According to GGA-PBEsol, Sc6O in P-31m (-3% uniaxial strain along [0001]) has a calculated Eg of 0.00 eV.
According to LC-ωPBE, Si2C3 in C2/m has a calculated Eg of 7.25 eV.
At the LDA (VWN) level, Y2PdAg in P4/mmm shows a calculated Eg of 0.00 eV.
At the WC level, TiAuIn in F-43m (+1% (001) biaxial strain) shows a calculated Eg of 0.38 eV.
At the rSCAN level, NaGaAs in C2/m (under +3.38% shear between [001] and [010]) shows a calculated Eg of 0.41 eV.
According to MS0, WNb3C3 in R3m has a calculated Eg of 0.00 eV.
At the HSE level, Ag2TiS3 in Cmc2_1 shows a calculated Eg of 1.23 eV.
At the r²SCAN level, SnGe4Se2Te3 in Cm shows a calculated Eg of 0.45 eV.